Task: estimate the r2SCAN+rVV10 result for the point defect He_{i}^0 in ScHfIrCo [F-43m] (32-atom host supercell, chemical potentials taken from the elemental phases) (remark: doubtful: it includes the strain energy of another functional's geometry).
Answer: formation energy 4.02 eV

Task: estimate the mBEEF result for the point defect Zn_{Mg}^0 in MgHfCuZn [F-43m] (32-atom host supercell, chemical potentials taken from the elemental phases) (remark: doubtful: it includes the strain energy of another functional's geometry).
Answer: formation energy 0.21 eV

Task: estimate the r²SCAN result for the point defect Ti_{Sb}^0 (next to 10 Ti) in Ti10ZnSb5 [C2] (32-atom host supercell, chemical potentials taken from the elemental phases).
Answer: formation energy 2.04 eV

Q: What does r²SCAN give for the point defect V_{Si}^0 (site 3 of 6) in ordered Sn0.125Ge0.125Si0.75 [Pmm2] (32-atom host supercell, chemical potentials taken from the elemental phases)?
A: The formation energy is 2.06 eV.

Task: estimate the PET-OMAD-S (machine-learned potential) result for a neutral Zn vacancy in NiCuZnAl [P4mm] (32-atom cell, from the pure elements).
Answer: formation energy 1.49 eV

Q: What does HSE give for a neutral Ti vacancy (site 2 of 3) in NbTi5Si6 [Immm] (24-atom cell, from the pure elements) (remark: doubtful: it includes the strain energy of another functional's geometry)?
A: The formation energy is 2.14 eV.

Q: What does r2SCAN+SOC give for the point defect N_{i}^0 in BaCaIr2N2 [P-4m2] (24-atom host supercell, chemical potentials taken from the elemental phases) (remark: doubtful: it includes the strain energy of another functional's geometry)?
A: The formation energy is 1.15 eV.

Task: estimate the PET-OMat-S (machine-learned potential) result for a neutral Ni vacancy (10-fold site) in Ni5AlAs [P4/mmm] (28-atom cell, from the pure elements).
Answer: formation energy 1.09 eV

Task: estimate the PET-OMat-S (machine-learned potential) result for the point defect V_{W}^0 (next to 3 S and 3 Te) in WMoSTe3 [P3m1] (48-atom host supercell, chemical potentials taken from the elemental phases) (remark: doubtful: it includes the strain energy of another functional's geometry).
Answer: formation energy 2.83 eV

Q: What does r²SCAN give for a neutral Fe-on-Ni antisite in MnFe2Ni [I4/mmm] (36-atom cell, from the pure elements) (remark: doubtful: it relaxed to a cell whose proportions differ from the given one's by over 8%)?
A: The formation energy is 0.57 eV.

Task: estimate the r²SCAN result for the point defect V_{Rb}^0 in RbBe4As3 [P4/mmm] (32-atom host supercell, chemical potentials taken from the elemental phases).
Answer: formation energy 2.16 eV

Task: estimate the GGA-PBEsol result for the point defect Cl_{i}^0 in Na2H4AlO4Cl [P4/nmm] (48-atom host supercell, chemical potentials taken from the elemental phases).
Answer: formation energy 1.90 eV

Task: estimate the r2SCAN+SOC result for the point defect V_{Ta}^0 (site 1 of 5) in HfTa7C8 [P2/m] (32-atom host supercell, chemical potentials taken from the elemental phases).
Answer: formation energy 4.09 eV

Task: estimate the MACE-MPA-0 (machine-learned potential) result for the point defect V_{Pb}^0 in PbN2S2 [P2_12_12_1] (40-atom host supercell, chemical potentials taken from the elemental phases) (remark: doubtful: it includes the strain energy of another functional's geometry).
Answer: formation energy 1.69 eV

Q: What does HSE give for the point defect O_{i}^0 in Mo6PtAl [P-4m2] (32-atom host supercell, chemical potentials taken from the elemental phases) (remark: doubtful: it includes the strain energy of another functional's geometry)?
A: The formation energy is 0.07 eV.

Q: What does r²SCAN give for a neutral Y vacancy in Y2Fe3Al [R-3m] (24-atom cell, from the pure elements)?
A: The formation energy is 1.71 eV.

Q: What does OFR2 give for a neutral Hf vacancy in ScHfN2 [R-3m] (28-atom cell, from the pure elements) (remark: doubtful: it includes the strain energy of another functional's geometry)?
A: The formation energy is 3.52 eV.

Q: What does GGA-PBEsol give for the point defect Se_{Ni}^0 in a sheet of NiSe2 (Se-rich limit, 36-atom supercell)?
A: The formation energy is 0.62 eV.

Q: What does HSE give for the point defect V_{Ir}^0 (next to 2 Ga and 10 Ir) in Ir2Ga [P2/m] (Ga-rich limit, 24-atom supercell) (remark: doubtful: it includes the strain energy of another functional's geometry)?
A: The formation energy is 1.56 eV.

Task: estimate the N12 result for a neutral Si vacancy (site 2 of 2) in BaSr2Mn2Si4O14 [C2] (46-atom cell, from the pure elements) (remark: doubtful: it includes the strain energy of another functional's geometry).
Answer: formation energy 9.65 eV

Task: estimate the r2SCAN+SOC result for the point defect V_{C}^0 (next to 2 Hf and 4 Nb) in Hf4NbC2N3 [I4mm] (50-atom host supercell, chemical potentials taken from the elemental phases) (remark: doubtful: it includes the strain energy of another functional's geometry).
Answer: formation energy 0.95 eV

Q: What does HSE give for a neutral Sr vacancy (12-fold site) in Sr3La3Si4 [C2] (30-atom cell, from the pure elements) (remark: doubtful: it includes the strain energy of another functional's geometry)?
A: The formation energy is 1.81 eV.

Q: What does PET-MAD-S 1.6 (machine-learned potential) give for the point defect Cu_{Rh}^0 in RhPdCuAl [F-43m] (32-atom host supercell, chemical potentials taken from the elemental phases)?
A: The formation energy is 0.76 eV.

Task: estimate the r2SCAN+rVV10 result for the point defect V_{Ba}^0 (site 1 of 2) in Ba3Ti2MoO9 [P-3m1] (30-atom host supercell, chemical potentials taken from the elemental phases).
Answer: formation energy 5.38 eV

Task: estimate the HSE result for the point defect V_{Sr}^0 in Cs2SrCdCl6 [Fm-3m] (40-atom host supercell, chemical potentials taken from the elemental phases) (remark: doubtful: it includes the strain energy of another functional's geometry).
Answer: formation energy 10.72 eV

Q: What does r²SCAN give for the point defect V_{O}^0 (next to 1 W) in Sr2WAgO6 [C2/m] (30-atom host supercell, chemical potentials taken from the elemental phases)?
A: The formation energy is 1.30 eV.

Q: What does HSE give for a neutral Rh-on-Cu antisite (4-fold site) in Rh3Cu3S8 [R-3m] (28-atom cell, from the pure elements) (remark: doubtful: it includes the strain energy of another functional's geometry)?
A: The formation energy is -0.46 eV.

Task: estimate the HSE result for the point defect V_{N}^0 (site 3 of 8) in ordered In0.25Al0.75N [Pm] (32-atom host supercell, chemical potentials taken from the elemental phases) (remark: doubtful: it includes the strain energy of another functional's geometry).
Answer: formation energy 3.78 eV

Task: estimate the r²SCAN result for a neutral Nb-on-Co antisite (next to 4 Co, 2 Cr and 6 Nb) in NbCrCo [Amm2] (36-atom cell, from the pure elements).
Answer: formation energy 1.00 eV

Task: estimate the AM05 result for a neutral Cu vacancy in Pt2CuAl [I4/mmm] (32-atom cell, from the pure elements) (remark: doubtful: it includes the strain energy of another functional's geometry).
Answer: formation energy 1.00 eV

Task: estimate the r²SCAN result for the point defect Pd_{Ta}^0 in TaPdCu4 [F-43m] (24-atom host supercell, chemical potentials taken from the elemental phases).
Answer: formation energy 0.28 eV

Task: estimate the HSE result for the point defect W_{Hf}^0 in HfWC [P31m] (27-atom host supercell, chemical potentials taken from the elemental phases) (remark: doubtful: it includes the strain energy of another functional's geometry).
Answer: formation energy 0.89 eV